formula  space group  method  calculated smallest direct gap [eV]  calculated SOC-corrected band gap [eV]
K<sub>2</sub>SnTe<sub>5</sub>  I4/mcm, No. 140  DFT-HSE06  1.05  0.96